Calculated properties

| formula | symmetry | case | theory | remark | result |
|---|---|---|---|---|---|
| YNbO4 | P21 | -1% biaxial strain in the (001) plane | TPSS | - | hole mass (harmonic mean over directions) 1.830 m_e; energy relative to the unstrained cell 2.503 meV/atom; mean in-plane stress, positive in tension -3.175 GPa |
| Ga6PAs5 | Cm | -0.75% biaxial strain in the (001) plane | r2SCAN+D3(BJ) | - | hole mass (harmonic mean over directions) 0.129 m_e |
| wurtzite MgSe | - | +5.4% shear strain between [0001] and [11-20] | DFT-PBEsol | - | hole mass (harmonic mean over directions) 0.520 m_e; energy relative to the unstrained cell 3.263 meV/atom; shear stress 0.742 GPa |
| cubic Cl₆K₂Sn | Fm3̄m, #225 | - | DFT-r2SCAN | doubtful | hole mass (harmonic mean over directions) 1.171 m_e |
| tetragonal GeHfO₄ | P4̄m2, #115 | - | SCAN | doubtful | hole mass (harmonic mean over directions) 1.621 m_e |
| Cd7ZnSe8 | P3m1 | - | LAK | - | hole mass (harmonic mean over directions) 0.349 m_e |
| orthorhombic ordered CsSnCl₂.₅Br₀.₅ | Cmmm, #65 | - | DFT-PBEsol | - | hole mass (harmonic mean over directions) 0.055 m_e |
| monoclinic Cd₃GeIn₂O₈ | Cm, #8 | - | DFT-r2SCAN | - | hole mass (harmonic mean over directions) 3.616 m_e |
| trigonal Ge₂SbTe₅Y | P3m1, #156 | at 4 GPa | rev-vdW-DF2 | - | hole mass (harmonic mean over directions) 0.072 m_e |
| ZrGeSiN4 | Pm | - | DFT-PBEsol | doubtful | hole mass (harmonic mean over directions) 1.536 m_e |
| TaVO5 | Pm | - | DFT-PBE | - | hole mass (harmonic mean over directions) 2.172 m_e |
| alpha-OPb | - | +1.5% biaxial strain in the (001) plane | vdW-DF-cx | doubtful | hole mass (harmonic mean over directions) 2.643 m_e |
| K3Sb2Cl9 | P321 | -1.5% biaxial strain in the (0001) plane | DFT-r2SCAN | - | hole mass (harmonic mean over directions) 0.841 m_e; energy relative to the unstrained cell 1.019 meV/atom; mean in-plane stress, positive in tension -0.217 GPa |
| cubic I₆LiSbTl₂ | Fm3̄m, #225 | - | DFT-r2SCAN | - | hole mass (harmonic mean over directions) 1.187 m_e |
| monoclinic Au₃S₂Tl | C2/m, #12 | - | DFT-r2SCAN | - | hole mass (harmonic mean over directions) 0.747 m_e |
| orthorhombic CaO₅Ti₂ | Pmmn, #59 | at 15 GPa | PBE+rVV10L | - | hole mass (harmonic mean over directions) 1.883 m_e |
| tetragonal Al₂LuO₆Y | P4/mmm, #123 | - | optB88-vdW | - | hole mass (harmonic mean over directions) 0.753 m_e |
| orthorhombic LiO₆Ti₂Y | Pmn2₁, #31 | - | PW91 | doubtful | hole mass (harmonic mean over directions) 1.857 m_e |
| monoclinic ordered Mg₀.₅Cd₀.₅SnO₃ | Cm, #8 | -2% uniaxial strain along [100] | DFT-r2SCAN | doubtful | hole mass (harmonic mean over directions) 4.692 m_e |
| collinsite (Ca₂H₄MgO₁₀P₂) | - | +2% biaxial strain in the (001) plane | DFT-PBEsol | doubtful | hole mass (harmonic mean over directions) 3.106 m_e |
| trigonal C₂SiTi | P3m1, #156 | P3m1 order with 38% unlike pairs | DFT-PBE | - | hole mass (harmonic mean over directions) 1.820 m_e |
| monoclinic AlGaTe₃ | Cm, #8 | - | WC | doubtful: the gap is so narrow that the bands may be inverted | hole mass (harmonic mean over directions) 0.471 m_e |
| orthorhombic AgBiCl₂Te | Cmcm, #63 | - | DFT (LDA) | - | hole mass (harmonic mean over directions) 1.017 m_e |
| gamma-Ge3N4 | Fd-3m | - | DFT-PBEsol | doubtful | hole mass (harmonic mean over directions) 0.935 m_e |